Computed values

r²SCAN+rVV10 predicts that GeH4 (C2/c) has a calculated band gap of 0.38 eV.
r²SCAN+U gives ZnVSiO4 (Imma) a density of 5.02 g cm⁻³.
r²SCAN+D4 predicts that S2O3Cl4 (P-1) (non-spin-polarized) has a calculated smallest direct band-gap energy E_g,dir of 2.98 eV.
r2SCAN gives KB2O3F (P-3) a mean atomic volume of 11.5 A^3/atom.
r2SCAN predicts that BaLuO2Cl (Cmcm) has a density of 6.38 g cm⁻³, an energy above the convex hull of competing phases of 86 meV/atom and a cohesive energy E_c of 6.00 eV atom⁻¹.
r2SCAN predicts that NaAgO2 (C2/m) has a density of 5.23 g cm⁻³, an energy above the convex hull of competing phases of 23 meV/atom and a cohesive energy E_c of 3.20 eV atom⁻¹.
r²SCAN+U predicts that Cs2CrCl4 (C2/c) has a highest magnetic moment on any atom of 3.41 Bohr magnetons, a μ_0M_s of 0.00 T and a ferromagnetic stabilization energy relative to the lowest competing magnetic order of -55 meV per magnetic atom.
HSE06 gives TaTeBr3 (P2/c) a calculated smallest direct band-gap energy E_g,dir of 1.79 eV.
PBEsol+DMFT at 600 K with a fixed double counting, paramagnetic predicts that Mn4Rh5As (P4/m) (double counting: fixed, kelvin: 600) has a PM-state E_gap (DMFT) of 0.0 eV, a largest screened local moment along one axis from paramagnetic DMFT of 3.9 Bohr magnetons and a maximum DMFT instantaneous local moment √⟨m_z²⟩ of 4.04 Bohr magnetons.
r²SCAN+U+rVV10 gives manganite (MnO(OH)) an E_form of -1.70 eV atom⁻¹. In the lab, it shows a formation enthalpy of -577 kJ/mol (monoclinic, 298 K).
HSE06 predicts that LiScS2 (Cm) has a calculated smallest direct band-gap energy E_g,dir of 2.47 eV.
r²SCAN+U predicts that FeCr2Cl6 (Pnnm) has a calculated band gap of 1.57 eV.
r²SCAN+rVV10 gives YAgSe2 (P2_12_12_1) a G of 25 GPa and a Young modulus of 66 GPa.
PBE gives CuMn2SnSe4 (I-42m) a mean atomic volume of 25.5 A^3/atom.
r2SCAN predicts that TaV3Ru2B4 (Amm2) (non-spin-polarized) has a density of 9.20 g cm⁻³, a cohesive energy E_c of 6.59 eV atom⁻¹ and a DOS at the Fermi level of 0.846 per eV per atom.
HSE06 predicts that stannite-type CuZn2GaS4 has a calculated smallest direct band-gap energy E_g,dir of 2.63 eV.
r²SCAN+U+rVV10 gives MnGaO3 (C2/m) a highest magnetic moment on any atom of 3.37 Bohr magnetons, a μ_0M_s of 0.00 T and a ferromagnetic stabilization energy relative to the lowest competing magnetic order of -26.1 meV per magnetic atom.
r2SCAN predicts that Mn4Ni3Be5 (P-6m2) has a mean atomic volume of 10.7 A^3/atom.
r²SCAN+U predicts that NaCr2F6 (P1) (remark: the magnetic order is undecided) has a highest magnetic moment on any atom of 3.08 Bohr magnetons, a μ_0M_s of 0.00 T and a ferromagnetic stabilization energy relative to the lowest competing magnetic order of -1 meV per magnetic atom.
G₀W₀@r²SCAN (with r²SCAN's spin-orbit coupling added) predicts that scheelite-type RbIO4 has a calculated spin-orbit-corrected G0W0 minimum direct gap of 6.08 eV and a calculated energy of the minimum direct gap above E_g in G₀W₀ with SO coupling of 0.00 eV.
PBE gives LuIr3 (P6_3/mmc) a magnetic moment of 0.00 μB/atom.
r²SCAN+U, with Gd³⁺ and U = 5 eV predicts that Gd(OH)3 (P21) (U: 5, valence: 3) has a position of the highest occupied 4f level (r2SCAN+U) of -4.4 eV and a lowest empty 4f level in r2SCAN+U of 7.3 eV.
PBE gives Cs2BaEuI6 (P31c) an E_form of -1.67 eV atom⁻¹.
r²SCAN+U fit to orders, mean field gives MnPdF4 (Pmmm) (transition: Curie) a MFA Curie temperature from a fit to different magnetic orderings of 351 K.
LDA against the same mixture gives LiLuGe2O6 (P-31c) (compare: mixture) a LDA decomposition energy (compound minus competing-phase mixture) of 53 meV/atom.
HSE06 predicts that Na2CO3 (C2/m) has a calculated band gap of 5.79 eV.
HSE06+D3 gives HfGeS3 (P2_1/m) a calculated band gap of 1.17 eV.
r2SCAN gives Ca2CrNbO6 (P2_1/c) a mean atomic volume of 11.4 A^3/atom.
r²SCAN+U gives Na2Fe2MoO5 (C2) a density of 5.09 g cm⁻³ and an energy above the convex hull of competing phases of 22 meV/atom.
PBE0 predicts that TlNiCl3 (Pm-3m) has a highest magnetic moment on any atom of 1.67 Bohr magnetons, a μ_0M_s of 0.00 T and a ferromagnetic stabilization energy relative to the lowest competing magnetic order of -129 meV per magnetic atom.
r²SCAN+D4 with independent particles and HSE06's gap, at 589 nm predicts that BiTeI (P3m1) (gap: HSE06, wavelength: 589, thickness: 500) has a real refractive index (589 nm) of 4.31 and an optical birefringence at 589 nm of 0.710.
r²SCAN with independent particles and G0W0's gap gives BaSrAsI (R3m) (gap: G0W0, wavelength: 450, thickness: 500) a spread of the absorption onset energy E_onset between polarisations of 0.11 eV, an abs. coeff. (450 nm) of 3.97 per μm, a photovoltaic efficiency limit for an absorber thickness of 500 nm of 9.4 % and an ion-clamped dielectric constant within the independent-particle approximation (IPA) of 5.07.